Simulation summary

GeTaVS6, two-dimensional crystal, uniaxial strain of +1.5% in the sheet plane, transverse to the shortest primitive vector; PBEsol; VBM depth below vacuum: 5.60 eV
GeBi2As2I2 (space group R-3m, No. 166); vdW-DF-cx; volume: 30.2 Å³/atom
InB2N3 (space group Amm2, No. 38); PBE0@PBE; calculated lowest direct bandgap: 2.175 eV
BaSrTi2O6 (BST 50/50) (space group Pmm2, No. 25), under uniaxial strain of +2.4% in the [001] direction, other dimensions fixed; SCAN (remark: doubtful); hole eff. mass (directional harmonic avg.): 1.249 m_0